First-principles data

crystal, symmetry, system, functional, remark, result
TaPt2, Immm, -, PBEsol+SOC, doubtful: it includes the strain energy of another functional's geometry, energy relative to the I4/mmm phase -20.89 meV atom⁻¹
ScZrRhCu, F-43m, +0.75% biaxial strain in the (001) plane, HISS, -, calculated bandgap 0.00 eV
La₂AgIn₃, #8, -, SG4, -, density of electronic states g(E) within roughly 0.2 eV on either side of the Fermi level 0.738 states/eV per atom
ordered Ba₀.₅Sr₀.₅ZnGe, #164, -, MACE-MPA-0 (machine-learned potential), -, C44 25.35 GPa; VRH Poisson's ratio 0.258; isotropic aggregate VP 3.892 km s⁻¹; vt (polycrystal) 2.223 km s⁻¹; elastic Debye temperature θD 245.7 K
LaCo2Ga, R-3m, -, hybrid DFT (HSE06), -, total magnetic moment per atom 0.92 μB/atom
In₄PN₂Sb, #6, -, SevenNet-0 (machine-learned potential), doubtful: it relaxed to a cell whose proportions differ from the given one's by over 8%; without LO-TO splitting, maximum zone-center phonon frequency (no LO-TO splitting) 438 cm^-1
NbIrZn, P-6m2, -, HISS, -, density of electronic states g(E) within roughly 0.2 eV on either side of the Fermi level 0.485 states/eV per atom; mean carrier speed at the Fermi energy 6.346 10⁵ m/s
purple plague (AuAl2), Fm-3m, -0.5% biaxial strain in the (111) plane, SCAN, -, density of electronic states g(E) within roughly 0.2 eV on either side of the Fermi level 0.289 states/eV per atom; mean carrier speed at the Fermi energy 11.37 10⁵ m/s; strain energy per atom 0.670 meV atom⁻¹; mean in-plane stress σ∥ (positive = tensile) -1.109 GPa
NaAgGa₂Te₄, #82, -0.75% equibiaxial strain in (001), hybrid DFT (HSE06), -, unit cell dimension a 6.608 Å; c 11.91 Å; crystal density 4.988 g/cm^3; nearest-neighbor distance averaged over all atoms 2.702 Å; shortest Te–neighbor distance in the first coordination shell 2.627 Å; d_max from Te to its first coordination shell 2.987 Å
Sc₆CuP₂, #189, -, hybrid DFT (HSE06), -, lowest zone-centre optic mode frequency (negative when imaginary) 125.6 cm^-1
Co4Al4SiGe3, I4mm, -, SevenNet-l3i5 (machine-learned potential), -, polycrystalline shear modulus in the Voigt-Reuss-Hill approximation 32.11 GPa; isotropic Young's modulus in the Voigt–Reuss–Hill (VRH) scheme 88.92 GPa; highest Γ-point phonon frequency of the simulation cell 340.6 cm^-1; mixing energy relative to CoAlGe and CoAlSi in the P4/nmm structure -1.495 meV atom⁻¹; VRH Poisson's ratio 0.385; isotropic aggregate VP 5.448 km s⁻¹
SnSi2Ge3, I-4m2, -2% uniaxial strain along [001], DFT (r2SCAN), -, unit cell dimension a 4.071 Å; c 16.90 Å; crystal density 4.657 g/cm^3; nearest-neighbor distance averaged over all atoms 2.448 Å; shortest Ge–neighbor distance in the first coordination shell 2.418 Å; d_max from Ge to its first coordination shell 2.585 Å
BaAg₂Si₂, #139, -, r2SCAN+SOC, -, mean atomic volume 21.8 Å³ per atom
Ti₃Zn₂Ga, #164, -, DFT (r2SCAN), -, "density of electronic states g(E) within roughly 0.2 eV on either side of the Fermi level 0.806 states/eV per atom; free-carrier plasma energy averaged over all directions 2.954 eV; ωp (basal plane) 2.892 eV; bare c-axis plasma frequency ωp,c 3.075 eV; orientationally averaged ρλ figure of merit 15.17 10⁻¹⁶ Ω m²; in-plane ρλ product 15.74 10⁻¹⁶ Ω m²"
TaWMo₄, #65, -3% equibiaxial strain in (010), DFT (r2SCAN), without LO-TO splitting, maximum zone-center phonon frequency (no LO-TO splitting) 297 cm^-1
La2Tl2SSe3, P3m1, -, DFT (PBEsol), -, mean atomic volume 30.1 Å³ per atom
Ti₂Bi, #139, +2% equibiaxial strain in (100), HISS, -, calculated bandgap 0.00 eV
B19 NbPt, -, sheared by +3.6% between the [010] and [001] axes, DFT (r2SCAN), -, lowest zone-centre optic mode frequency (negative when imaginary) 82.56 cm^-1
WTiRuNi, #47, -, DFT (r2SCAN), -, formation energy -0.15 eV atom⁻¹
Au₅Ag, #65, "ε_[010] = -0.5%, uniaxial", BEEF-vdW, -, mean atomic volume 18.6 Å³ per atom
AcScTeO₆, #149, "ε_[0001] = +2%, uniaxial", HSE06+BSE, -, refractive index at 589 nm including excitonic effects 2.008
Hg₂ZnSe₃, #156, -, SOGGA, -, calculated bandgap 0.00 eV
ordered K₀.₅Na₀.₅ZrO₃, #8, -, hybrid DFT (HSE06), -, mean atomic volume 14.1 Å³ per atom
W₂Mo₄CoRu₃, #38, -, DFT (PBEsol), doubtful: the cell and its end members may not have kept one structure, mixing energy relative to WMo₂Co₂ and WMo₂Ru₂ in the I4mm structure -0.712 meV atom⁻¹